formula & space group & method & remark & result \\
\hline
Sc$_2$B$_3$N$_5$ & #119 & AM05 & doubtful: it includes the strain energy of another functional's geometry & enthalpy of formation -1.10 eV/atom \\
C$_8$H$_6$CrS$_4$ & #2 & rVV10 & doubtful & m$_e$* 2.51 mₑ \\
Cd$_6$ZnTe$_7$ & #160 & MACE-MPA-0 (machine-learned potential) & - & wavenumber of the lowest-lying optical phonon at the Brillouin zone centre (negative if imaginary) 15.64 cm-1 \\
SrIrFe & #74 & DFT (r2SCAN) & - & speed of sound (longitudinal, polycrystalline) 4.011 km/s; transverse elastic wave velocity in the polycrystal 2.027 km/s; Debye temperature from elastic constants 254.4 K \\